Simulation summary

m-HfO2, F atom occupying an O lattice site next to a vacant O site, first O site 4-coordinate by Hf, mean 2.20 Å, second O site 3-coordinate by Hf, mean 2.08 Å, spin-only moments 0 μB (charge -1) and 1 μB (charge -2) | DFT-HSE06 (remark: a lower electronic state was found; such values missed their lab check) | relaxation energy (charge -1, from the geometry of charge -2): 0.78 eV | Huang Rhys factor (charge -1, from the geometry of charge -2): 23 | effective phonon energy (charge -1, along the -1/-2 configuration coordinate): 26 meV | effective phonon energy (charge -2, along the -1/-2 configuration coordinate): 25 meV